Simulation summary

V14Fe3B2 (space group Cmmm) by DFT (r2SCAN) -> bulk modulus 172 GPa